Compound & System & Functional & Remark & Bader partial charge on the reacting Al atom in the transition-state structure [e] & Bader partial charge on the reacting H atom in the transition-state structure [e] \\
\hline
a-Al2O3 (7.2 OH/nm²) & reaction C2H5O* + H2O → EtOH + OH* at a full inhibitor layer of ethanol (bound by EtOH + OH* → C2H5O* + H2O; 5.4 per nm²), 1.11 nm² supercell & r²SCAN+rVV10 & one patch of a glass that a learned potential made; the reference surface relaxed to a lower form; the slab has a lower form & 2.60 & 0.62 \\